Simulation summary

Task: estimate the BLYP result for Sr₆SbP₅ (P31m, no. 157).
Answer: E_f -1.21 eV per atom